Calculated properties

Al vacancy close to the SiO2/Al0.25Ga0.75N interface for the two polar orientations of Al0.25Ga0.75N, 1.4 Å inside Al0.25Ga0.75N from its N-polar (000-1) interface with SiO2 (interface 2), bonded to 4 N; DFT-HSE06 (remark: one site in one model; one charge is only metastable; the defect moves or rebonds away from this site; includes a wider rearrangement of the stack; this method missed its lab check); E(+4/+3) − EV, with EV of Al0.25Ga0.75N -0.29 eV; trap depth below the Al0.25Ga0.75N conduction band edge, +4/+3 transition 4.01 eV; thermodynamic transition level ε(+4/+3) relative to the valence band maximum of amorphous SiO2 0.60 eV; energy from the +4/+3 transition level up to the amorphous SiO2 CBM 6.87 eV